Computed values

a 3-atom Ni cluster on Si(111), with one CH3 on each top Si atom (lowest form found, unreacted with the surface) was studied in r²SCAN+rVV10 (remark: this method missed its lab check; an atom lies within the surface; may include a change of the surface itself; the lowest form lies wholly beneath the top layer; a much lower form may have been missed; the flat form isn't level), where its energy to detach one atom as an isolated adatom equals 0.41 eV.